Computed values

r2SCAN meta-GGA gives the Mn-Fe compound Mn3Fe4 (C2/m) (remark: doubtful) an average volume per atom of 13.2 Å3/atom.
HSE06 hybrid DFT gives Li substituting for Zn (site 6 of 6) in Zn3S2Se (Pm) (1 in 12) a calculated widest gap in the density of states around E_F of 2.910 eV and a calculated occupied-unoccupied gap of 0.000 eV.